In-Zn-O in the amorphous phase (In:Zn at. ratio 5:1), In atom (bonded to 6 O at 2.15 to 2.28 Å), non-defective cell, melt-quench realization 4 by HSE06 on r2SCAN geometries (remark: such values missed their lab check, which had only other elements; a learned potential made the glass) → ¹¹⁵In C_Q -75 MHz
amorphous In-Ga oxide (In:Ga = 3:1), In atom (bonded to 7 O at 2.14 to 2.58 Å), defect-free, quenched sample 5 by HSE06 on r2SCAN geometries (remark: such values missed their lab check, which had only other elements; a learned potential made the glass) → ¹¹⁵In C_Q 66 MHz
In-Ga-O in the amorphous phase (In:Ga at. ratio 2:1), In atom (bonded to 6 O; 3.85 Å from the defect) at an O vacancy holding one H (charge +1; as H on metal; the missing O was bonded to 4 In; nearest metals In at 2.2 Å, In at 2.2 Å, In at 2.5 Å, In at 2.6 Å and Ga at 3.6 Å) by HSE06 on r2SCAN geometries (remark: such values missed their lab check, which had only other elements; a learned potential made the glass) → ¹¹⁵In C_Q -100 MHz